Computed values

transition-state theory with Eckart tunneling on ωB97M-V//ωB97X-D3(BJ) gives the gas-phase reaction Hf(MeCp)2(CH3)2 + Si(OH)(CH3)(OSiH3)2 → Hf(OSi(CH3)(OSiH3)2)(MeCp)2(CH3) + CH4 (second reactant: a molecular model of a silanol beside a methyl; surface modeled: a low-k organosilicate) (remark: not checked against measurements; overstated, as the saddle lies below the reactants) a log10 of the ratio of reaction rate to collision rate at 100 °C in the high-pressure limit of -9.1, a log10 of the ratio of reaction rate to collision rate at 200 °C in the high-pressure limit of -9.1, a log10 of the ratio of reaction rate to collision rate at 300 °C in the high-pressure limit of -9.1 and a log10 of the ratio of reaction rate to collision rate at 400 °C in the high-pressure limit of -9.1.
LAK on r2SCAN+rVV10 geometries gives γ-InSe in space group R3m with As on 3.12% of its Se sites, N(As) = 5.3×10²⁰ cm⁻³ (bulk layered crystal, periodic array of neutral dopants, site beside 3 In (in its layer's lower half, along z), at the undoped r2SCAN+rVV10 lattice, site symmetry 3m, no spin-orbit coupling) (remark: not checked against measurements; another form is close in energy, and other methods may prefer it) a ratio of free-hole concentration to dopant concentration of 1.
DFT (r2SCAN) predicts that an extra hydrogen atom in an interstitial position near the boundary between HfO₂/SiO₂ and the (001) face of Si₀.₇₅Ge₀.₂₅ strained to match silicon (3.7 Å into the Si0.75Ge0.25 from interface 1, the upper (001) face of Si0.75Ge0.25 against SiO2, bonded to 2 Si at charge +1, bonded to 1 Si at charge -1) (remark: one site in one model; the same calculation in HSE06 missed its lab check) has a thermodynamic charge transition level ε(+1/0) referenced to the Si₀.₇₅Ge₀.₂₅ valence band maximum of 0.26 eV and a thermodynamic charge transition level ε(0/-1) referenced to the Si₀.₇₅Ge₀.₂₅ valence band maximum of 0.44 eV.
r2SCAN+rVV10 gives the clean RuAl(110) surface with an adsorbed Pt_4 cluster (lowest form found, unreacted with the surface) (remark: this method missed its lab check; a larger cell may hold a lower, longer shape; the program warned about an electronic state; the slab's magnetism may be an artefact) an energy gain per atom on clustering of isolated adatoms (positive if clustering is favorable) of 0.15 eV, a dissociation energy for loss of one atom as an isolated adatom of 0.08 eV, an excess energy per atom relative to the bulk metal of 0.12 eV, a per-atom atomization energy of the supported cluster, to free atoms and the bare surface of 5.99 eV and an E_frag (2 + 2 atoms, fragments adsorbed) of 0.68 eV.